Calculated properties

| Compound | Symmetry | Case | Functional | Result |
|---|---|---|---|---|
| BaIr | No. 62 | - | BEEF-vdW | formation energy from the elements -0.26 eV per atom |
| Ca2AgAu3Ge2S4Se4 | P2 | - | HSE06 | average volume per atom 26.4 Å³ per atom |
| SrPtZn | No. 187 | (11-20) slab, 4.3 Å film | HSE12s+SOC | electron work function 2.86 eV |
| TlMnAlF6 | No. 149 | O_i (q = 0) center, 27-atom cell | PBEsol+DMFT | max. long-lived d moment (PM state) 4.915 μ_B; largest instantaneous d-shell magnetic moment 4.923 μ_B |
| La3Bi2Te | No. 164 | (11-20) slab, 9.2 Å film | HSE06 | average DOS within approximately ±0.2 eV of the Fermi level 0.386 states/eV per atom |
| CdGe2O5 | No. 2 | (010) slab, 9.9 Å film | LDA | valence band maximum below the vacuum level 6.98 eV |
| ordered W0.5Mo4.5Ge3 | No. 5 | N_i (q = 0) center, 32-atom cell, from the pure elements | PBEsol | defect formation energy 1.22 eV |
| Cs2VF2Br4 | No. 139 | - | r2SCAN | net magnetic moment μ 0.11 μ_B/atom |